Computed values

FeNi6Cu (space group P4/mmm) was studied in PET-OMat-S (machine-learned potential), where its formation energy per atom equals -0.04 eV per atom.

W3Ta2TiAl2 (space group Pm) was studied in DFT (PBEsol), where its cell volume per atom equals 15.8 Å^3/atom.

NbMoWReSe8 (space group Pmm2) (-0.75% biaxial strain in the (010) plane) was studied in PBEsol+DMFT, where its largest local d moment surviving at long times in the paramagnet equals 0.126 μB, its maximum instantaneous local moment of a d shell equals 1.698 μB and its quasiparticle mass enhancement equals 1.023.

Within PET-OMat-S (machine-learned potential), V5Co (space group Cmmm) (remark: without LO-TO splitting) is found to have an ω_max(Γ) of 306 1/cm.